{"compound": "Mg-Hf-Zr-In compound Mg2HfZr3In6", "space_group": "I4mm", "method": "r2SCAN+D3(BJ)-ATM", "formation energy [eV per atom]": -0.30}
{"compound": "ScCoFeGe2 (scandium cobalt iron germanide)", "space_group": "I-4m2", "method": "r2SCAN+rVV10", "formation energy [eV per atom]": -0.35}
{"compound": "GaAl5PAs5", "space_group": "P3m1", "method": "DFT-PBEsol", "formation energy [eV per atom]": -0.43}
{"compound": "Pt3B (platinum boride)", "space_group": "P6322", "method": "DFT-HSE06", "remark": "doubtful: it includes the strain energy of another functional's geometry", "formation energy [eV per atom]": -0.27}
{"compound": "CuAgAl2Se2Te2", "space_group": "P1", "method": "r2SCAN+SOC", "formation energy [eV per atom]": -0.56}
{"compound": "Pd-Au-Sn compound Pd2AuSn", "space_group": "Fm-3m", "method": "DFT-r2SCAN", "formation energy [eV per atom]": -0.36}
{"compound": "TiAlH6 (titanium aluminum hydride)", "space_group": "R-3", "method": "DFT-r2SCAN", "remark": "doubtful: it relaxed to a cell whose proportions differ from the given one's by over 8%", "formation energy [eV per atom]": 0.05}
{"compound": "NbS2Cl2", "space_group": "C2/m", "method": "rVV10", "formation energy [eV per atom]": -1.22}
{"compound": "Au-In compound Au2In", "space_group": "I4/mmm", "method": "PET-OMAD-S (machine-learned potential)", "formation energy [eV per atom]": -0.14}
{"compound": "Rb2ZnSnTe4 (rubidium zinc tin telluride)", "space_group": "I-42m", "method": "DFT-HSE06", "formation energy [eV per atom]": -0.75}
{"compound": "NaPt2Se3", "space_group": "R-3m", "method": "DFT-HSE06", "formation energy [eV per atom]": -0.73}
{"compound": "Zr2CoAl8", "space_group": "P4/mmm", "method": "DFT-HSE06", "remark": "doubtful: it includes the strain energy of another functional's geometry", "formation energy [eV per atom]": -0.50}
{"compound": "Ni-Al compound Ni2Al", "space_group": "Cmc21", "method": "DFT-r2SCAN", "formation energy [eV per atom]": -0.31}
{"compound": "Sc-Pt-Ni compound Sc3PtNi2", "space_group": "P4/mmm", "method": "MACE-MPA-0 (machine-learned potential)", "formation energy [eV per atom]": -0.75}
{"compound": "W8AlB3", "space_group": "P422", "method": "DFT-PBEsol", "formation energy [eV per atom]": -0.13}
{"compound": "Sr-Al-In compound Sr3AlIn2", "space_group": "P4/mmm", "method": "SG4", "formation energy [eV per atom]": -0.30}
{"compound": "W3VCN3", "space_group": "Pmm2", "method": "r2SCAN+SOC", "formation energy [eV per atom]": -0.52}
{"compound": "Hf4Sn2Bi3Sb3", "space_group": "Fmm2", "method": "r2SCAN+SOC", "formation energy [eV per atom]": -0.23}
{"compound": "Cu2SrSiAs", "space_group": "I4mm", "method": "DFT-r2SCAN", "formation energy [eV per atom]": -0.53}
{"compound": "Rb2LuGaBr6 (rubidium lutetium gallium bromide)", "space_group": "R-3", "method": "DFT-HSE06", "formation energy [eV per atom]": -1.77}
{"compound": "W3PN2", "space_group": "R32", "method": "DFT-PBEsol", "formation energy [eV per atom]": -0.10}
{"compound": "HfZrRh2As2 (hafnium zirconium rhodium arsenide)", "space_group": "R3m", "method": "DFT-PBEsol", "formation energy [eV per atom]": -1.01}
{"compound": "PbHOBr", "space_group": "P63mc", "method": "MS2", "remark": "doubtful: it includes the strain energy of another functional's geometry", "formation energy [eV per atom]": -1.05}
{"compound": "ScCo2BSi", "space_group": "I4mm", "method": "SevenNet-l3i5 (machine-learned potential)", "formation energy [eV per atom]": -0.73}